Simulation summary

DFT (r2SCAN) gives PtAg<sub>6</sub>Au (P4/mmm) a mean interband ε2 from 800 to 2500 nm of 32.

DFT (r2SCAN) gives Sr2PbGe2 (Cmmm) a mean interband ε2 from 800 to 2500 nm of 18.

DFT (r2SCAN) gives Pd<sub>7</sub>CuAg<sub>4</sub> (P-3m1) a mean interband ε2 from 800 to 2500 nm of 32.

DFT (r2SCAN) predicts that LaIrGa (P-62m) has a mean interband ε2 from 800 to 2500 nm of 39.

DFT (r2SCAN) predicts that CoNiPt<sub>6</sub> (P4/mmm) has a mean interband ε2 from 800 to 2500 nm of 64.

r²SCAN+rVV10 predicts that CoGaLa2Sb (P4/mmm) has a mean interband ε2 from 800 to 2500 nm of 18.

DFT (r2SCAN) gives ZrNbCu<sub>2</sub>Si<sub>4</sub> (P4mm) a mean interband ε2 from 800 to 2500 nm of 28.

DFT (r2SCAN) predicts that Sc<sub>4</sub>Ru<sub>2</sub>ZnSn (R-3m) has a mean interband ε2 from 800 to 2500 nm of 33.

r²SCAN+rVV10 gives La<sub>4</sub>BiSb<sub>2</sub>Se (P2/m) a mean interband ε2 from 800 to 2500 nm of 1.8.

DFT (r2SCAN) predicts that TaAu<sub>3</sub> (Pmmn) has a mean interband ε2 from 800 to 2500 nm of 33.

DFT (r2SCAN) predicts that SrScHfPt<sub>2</sub> (I-4m2) has a mean interband ε2 from 800 to 2500 nm of 27.

DFT (r2SCAN) gives SrPdZnGa2 (I-4m2) a mean interband ε2 from 800 to 2500 nm of 29.

DFT (r2SCAN) gives SrAlSi (P63/mmc) a mean interband ε2 from 800 to 2500 nm of 8.0.

DFT (r2SCAN) gives VSi2 (Fddd) a mean interband ε2 from 800 to 2500 nm of 14.

DFT (r2SCAN) predicts that Ti<sub>2</sub>NbN (R-3m) has a mean interband ε2 from 800 to 2500 nm of 43.

DFT (r2SCAN) gives Ni<sub>6</sub>RuGa (Fmmm) a mean interband ε2 from 800 to 2500 nm of 61.

DFT (r2SCAN) gives Sc<sub>2</sub>Co<sub>2</sub>Si<sub>2</sub>C (C2/m) a mean interband ε2 from 800 to 2500 nm of 34.

DFT (r2SCAN) gives ZrTi<sub>4</sub>Rh<sub>5</sub> (P4/mmm) a mean interband ε2 from 800 to 2500 nm of 38.

DFT (r2SCAN) gives Ca2IrSi2 (P4/mbm) a mean interband ε2 from 800 to 2500 nm of 14.

DFT (r2SCAN) predicts that LaNiRhSi2 (P4/nmm) has a mean interband ε2 from 800 to 2500 nm of 35.

DFT (r2SCAN) gives Mg<sub>2</sub>Cu<sub>3</sub>Al<sub>2</sub> (R-3m) a mean interband ε2 from 800 to 2500 nm of 17.

DFT (r2SCAN) gives SmCoGa<sub>4</sub> (Cmcm) a mean interband ε2 from 800 to 2500 nm of 40.

DFT (r2SCAN) predicts that Pt2SbS4 (I41/a) has a mean interband ε2 from 800 to 2500 nm of 7.7.

DFT (r2SCAN) gives Ba<sub>2</sub>PtSn<sub>3</sub> (Fmmm) a mean interband ε2 from 800 to 2500 nm of 20.